First-principles data

[LDA] ordered InSe₀.₅S₀.₅ [R3m, no. 160], point defect As_S (site 2 of 2), 1 in 8: computed gap between filled and empty levels = 0.000 eV
[LDA] ordered W₀.₅Mo₀.₅Te₂ [P3̄m1, no. 164], point defect Bi_Mo, 25% Bi: computed gap between filled and empty levels = 0.000 eV
[PBE0] ordered InP₀.₆As₀.₄ [I4̄m2, no. 119], point defect Si_In (site 2 of 3), 20% Si (remark: doubtful: the step to a band edge, which was taken from another method's bands, may not hold here): computed gap between filled and empty levels = 0.000 eV
[HSE] NbS2Cl2 [C2/m], neutral Li interstitial, 30-atom cell (remark: doubtful: the step to a band edge, which was taken from another method's bands, may not hold here): computed gap between filled and empty levels = 0.000 eV